DFT results

At the ωB97M-V/SMD//B3LYP-D4 with 12 explicit outer waters plus a DLPNO-CCSD(T) correction found without them level, the aqueous-phase association [SbF(OH)2(H2O)] + HF ⇌ [SbF2(OH)(H2O)2] (remark: not checked against measurements, and ωB97M-V/SMD's mean absolute error on binding constants is 1.8 log units; a structure keeps a stray imaginary mode) shows a logarithm of the equilibrium constant (log_10 K) at 25 °C of 2.4.